DFT results

aqueous-phase [Ga(C4H2O4)(H2O)4]+, octahedral, singlet, ligand bound by 2 carboxyl O; ligand, in any protonation state: maleate / ωB97M-V/SMD//B3LYP-D4 with no outer waters / intrinsic atomic orbital charge on Ga: 1.36 e / intrinsic atomic orbital charge on the maleate ligand: -1.29 e / mean intrinsic atomic orbital charge per water ligand: 0.23 e / intrinsic atomic orbital charge on the most positive H: 0.452 e
aqueous-phase [Ga(C3H4N2)(OH)(H2O)4]2+, octahedral, singlet, ligand bound by 1 ring N, protonated at ring N; ligand, in any protonation state: pyrazole / ωB97M-V/SMD//B3LYP-D4 with no outer waters / intrinsic atomic orbital charge on Ga: 1.33 e / intrinsic atomic orbital charge on the pyrazole ligand: 0.31 e / intrinsic atomic orbital charge on the hydroxide ligand: -0.55 e / mean intrinsic atomic orbital charge per water ligand: 0.23 e / intrinsic atomic orbital charge on the most positive H: 0.449 e
aqueous-phase [Ga(C2H3N3)(OH)(H2O)4]2+, octahedral, singlet, ligand bound by 1 ring N, protonated at ring N; ligand, in any protonation state: 1,2,3-triazole / ωB97M-V/SMD//B3LYP-D4 with no outer waters / intrinsic atomic orbital charge on Ga: 1.33 e / intrinsic atomic orbital charge on the 1,2,3-triazole ligand: 0.34 e / intrinsic atomic orbital charge on the hydroxide ligand: -0.55 e / mean intrinsic atomic orbital charge per water ligand: 0.22 e / intrinsic atomic orbital charge on the most positive H: 0.449 e